DFT results

formula & system & functional & remark & result \\
\hline
Sb in place of Ge or Si at the interface of C49-TiSi2(010) on Si0.5Ge0.5(001) & 0.81×10¹⁴ per cm² & r²SCAN & the reference site may not be converged; an idealized interface; this method failed its lab check & energy to transfer the dopant from the Si₀.₅Ge₀.₅ interior to the interface -1.09 eV; ΔE_seg from C49-TiSi₂ -1.82 eV \\
Ti(0001) on a Hf-ended SrHfO₃(101) substrate & - & r²SCAN+rVV10 with HSE06 band edges & - & n-type barrier height 1.43 eV \\